DFT results

When a 4-layer stack of WS2 in AbA CaC BcB CbC stacking (sites lettered from the bottom, anions in capitals) is calculated with LDA (remark: not checked against measurements), the lattice const. (fixed to the 1L value) is 3.131 Å, the Δφ (electrostatic potential in vacuum, above minus below) is 158.8 mV and the vertical electric polarisation P_2D (upwards taken as positive) is 1.406 pC/m.